F on O's site next to Mg on Al's site in theta-Al2O3 in C2/m (charge +1, spin 1/2, on the O site with 3 Al at a mean 1.83 Å and the Al site with 6 O at a mean 1.93 Å, about C1 symmetry, nucleus: Al with 4 O at 1.73 to 1.83 Å, 1.83 Å from the atom with the most spin) was studied in HSE06 (remark: HSE06, which gave the structure, may spread the hole too far; the isotropic part lacks core polarization), where its isotropic ²⁷Al hyperfine coupling a equals -22.0 MHz and its axial ²⁷Al hyperfine coupling b (A∥ = a + 2b) equals 1.30 MHz.

A missing nitrogen atom next to a beryllium-for-aluminum substitution in wurtzite AlN in P63mc (charge +1, spin 1/2, about Cs symmetry, nucleus: Al with 3 N at 1.84 to 1.85 Å, with the most spin, mean of 2 alike) was studied in r2SCAN on HSE06 geometries (remark: the isotropic part lacks core polarization), where its isotropic ²⁷Al hyperfine coupling a equals 107 MHz and its axial ²⁷Al hyperfine coupling b (A∥ = a + 2b) equals 15.5 MHz.